| Formula | Space group | Method | Result | experiment |
|---|---|---|---|---|
| C6H8CdN10S2 | P21/c | r²SCAN+rVV10 shifted to the HSE06 gap | refractive index at long wavelengths 1.81; electronic permittivity 3.28; refractive index at 589 nm 1.85; birefringence at long wavelengths 0.345; birefringence at 589 nm 0.378; Abbe number 30 | - |
| SrHgPaCl<sub>6</sub> | P-31c | r²SCAN+rVV10 shifted to the HSE06 gap | refractive index at long wavelengths 1.69; electronic permittivity 2.85; refractive index at 589 nm 1.72; birefringence at long wavelengths 0.011; birefringence at 589 nm 0.012; Abbe number 32 | - |
| MgPaPuO6 | P-31c | r²SCAN shifted to the HSE06 gap | refractive index at long wavelengths 2.15; electronic permittivity 4.61; refractive index at 589 nm 2.22; birefringence at long wavelengths 0.038; birefringence at 589 nm 0.041; Abbe number 19 | - |
| Na<sub>2</sub>CuMnCl<sub>6</sub> | P1 | r²SCAN+U shifted to the HSE06 gap | refractive index at long wavelengths 1.72; electronic permittivity 2.96; refractive index at 589 nm 1.83; birefringence at long wavelengths 0.156; birefringence at 589 nm 0.327; onset of direct absorption at 1 per μm 2.31 eV | - |
| Ba<sub>4</sub>Ag<sub>4</sub>Si<sub>2</sub>Te<sub>9</sub> | Pbam | r²SCAN+rVV10 shifted to the HSE06 gap | refractive index at long wavelengths 2.94; electronic permittivity 8.62; refractive index at 589 nm 3.54; birefringence at long wavelengths 0.090; birefringence at 589 nm 0.149; onset of direct absorption at 1 per μm 1.63 eV | - |
| BiAsTe3 | P21/m | r²SCAN+rVV10 shifted to the HSE06 gap | refractive index at long wavelengths 5.01; electronic permittivity 25.1; refractive index at 589 nm 5.40; birefringence at long wavelengths 0.728; birefringence at 589 nm 1.497; onset of direct absorption at 1 per μm 1.17 eV | - |
| HfHTeBr | R3m | r²SCAN+rVV10 shifted to the HSE06 gap | refractive index at long wavelengths 2.89; electronic permittivity 8.36; refractive index at 589 nm 3.28; birefringence at long wavelengths 0.303; birefringence at 589 nm 0.566; onset of direct absorption at 1 per μm 2.54 eV | - |
| rosiaite-type SrSb<sub>2</sub>O<sub>6</sub> | - | r²SCAN shifted to the HSE06 gap | refractive index at long wavelengths 1.79; electronic permittivity 3.19; refractive index at 589 nm 1.81; birefringence at long wavelengths 0.049; birefringence at 589 nm 0.052; Abbe number 46 | - |
| tetragonal Pr<sub>2</sub>NiO<sub>4</sub> | I4/mmm | r²SCAN+U shifted to the HSE06 gap | refractive index at long wavelengths 2.15; electronic permittivity 4.64; refractive index at 589 nm 2.21; birefringence at long wavelengths 0.094; birefringence at 589 nm 0.098; onset of direct absorption at 1 per μm 4.22 eV | - |
| CuAlTe<sub>2</sub> | Pm | r²SCAN+rVV10 shifted to the HSE06 gap | refractive index at long wavelengths 2.82; electronic permittivity 7.95; refractive index at 589 nm 3.10; birefringence at long wavelengths 0.111; birefringence at 589 nm 0.140; onset of direct absorption at 1 per μm 2.28 eV | CuAlTe2 (chalcopyrite, I-42d): refractive index = 3.3 |
| SbICl6 | P-1 | r²SCAN+rVV10 shifted to the HSE06 gap | refractive index at long wavelengths 1.99; electronic permittivity 3.95; refractive index at 589 nm 2.17; birefringence at long wavelengths 0.447; birefringence at 589 nm 0.632; onset of direct absorption at 1 per μm 2.29 eV | - |
| C<sub>10</sub>H<sub>8</sub>O<sub>4</sub> | C2/c | r²SCAN+rVV10 shifted to the HSE06 gap | refractive index at long wavelengths 1.71; electronic permittivity 2.91; refractive index at 589 nm 1.73; birefringence at long wavelengths 0.151; birefringence at 589 nm 0.168; Abbe number 48 | - |
| K2Pd3Se4 | Fddd | r²SCAN+rVV10 shifted to the HSE06 gap | refractive index at long wavelengths 2.89; electronic permittivity 8.34; refractive index at 589 nm 3.77; birefringence at long wavelengths 0.278; birefringence at 589 nm 0.699; onset of direct absorption at 1 per μm 1.68 eV | - |
| SrCaPo<sub>2</sub> | R-3m | r²SCAN shifted to the HSE06 gap + spin-orbit coupling | refractive index at long wavelengths 2.68; electronic permittivity 7.18; refractive index at 589 nm 3.27; birefringence at long wavelengths 0.004; birefringence at 589 nm 0.012; onset of direct absorption at 1 per μm 1.76 eV | - |
| Rb<sub>3</sub>Al<sub>2</sub>Bi<sub>3</sub> | Cmcm | r²SCAN+rVV10 shifted to the HSE06 gap | refractive index at long wavelengths 3.13; electronic permittivity 9.81; refractive index at 589 nm 4.13; birefringence at long wavelengths 0.798; birefringence at 589 nm 1.785; onset of direct absorption at 1 per μm 0.88 eV | - |
| TlGdZnS<sub>3</sub> | Cmcm | r²SCAN+rVV10 shifted to the HSE06 gap | refractive index at long wavelengths 2.48; electronic permittivity 6.16; refractive index at 589 nm 2.63; birefringence at long wavelengths 0.057; birefringence at 589 nm 0.063; Abbe number 13 | - |